DFT results

## TaF5(ads) on clean Rh(111), coverage 1.01 per nm², intact
vdW-DF2 results
shortest Ta-Rh bond length between adsorbate and surface: 2.87 Å